Calculated properties

When nickel(II) oxide (NiO) (R-3m, no. 166) is calculated with HSE03, the magnetic moment per atom is 0.00 μB/atom.